DFT results

When BaP2TeO8 [R32] is calculated with r2SCAN, the E above hull is 79 meV atom⁻¹, the cohesive energy is 5.07 eV per atom, the density ρ is 4.56 g/cm3 and the heat of formation with spin-orbit effects included is -2.247 eV per atom.
When rhombohedral gadolinium bismuth oxide (GdBiO3) [No. 148] is calculated with r2SCAN, the Néel temperature TN is 5.6 K, the mean-field ordering temperature is 12 K, the paramagnetic Curie temperature θp is -11 K, the total magnon bandwidth W_mag is 0.86 meV, the largest spin-wave velocity is 0.32 km s⁻¹ and the magnon velocity (minimum) is 0.08 km s⁻¹.